Computed values

Calculations on the Ga(Si)–Fe(i) complex in diamond cubic elemental silicon (charge +1, spin 2, about Cs symmetry, nucleus: Si with 3 Si at 2.35 to 2.40 Å, 1 Ga at 2.49 Å and 1 Fe at 2.62 Å, 2.62 Å from the atom with the most spin, mean of 2 alike) with DD-PBE0 on HSE06 geometries (remark: the isotropic part lacks core polarization) yield a Si-29 contact hyperfine constant of -8.01 MHz and an anisotropic ²⁹Si hyperfine constant b (A∥ = a + 2b) of -3.31 MHz. Calculations on the P(Si)–O(i) complex in 4H-carborundum (space group P63mc, No. 186) (4H polytype, charge 0, spin 1/2, on the hexagonal site of Si, about Cs symmetry, nucleus: Si with 4 C at 1.88 to 1.90 Å, 2.71 Å from the atom with the most spin, mean of 2 alike) with PBEsol on HSE06 geometries (remark: this charge is never the stable one; the isotropic part lacks core polarization) yield a Si-29 contact hyperfine constant of -32.9 MHz and an anisotropic ²⁹Si hyperfine constant b (A∥ = a + 2b) of -0.94 MHz. Calculations on the Ti(Si)–V(N) complex in β-trisilicon tetranitride (charge -3, spin 1, on the N site with 3 Si at a mean 1.74 Å, about Cs symmetry, nucleus: Si with 4 N at 1.65 to 1.76 Å, 3.31 Å from the atom with the most spin, mean of 2 alike) with DFT-HSE06 (remark: the ground state is unsure; the isotropic part lacks core polarization) yield a Si-29 contact hyperfine constant of -22.8 MHz and an anisotropic ²⁹Si hyperfine constant b (A∥ = a + 2b) of -1.03 MHz.